First-principles data

We ran DFT (r2SCAN) on the (311̄) surface plane of CeRuSn intermetallic (space group C2/m, monoclinic) and found that its WF is 3.51 eV. We ran DFT (PBEsol) on the (110) surface plane of Re₂Al intermetallic (space group I4/mmm, tetragonal) and found that its WF is 4.76 eV.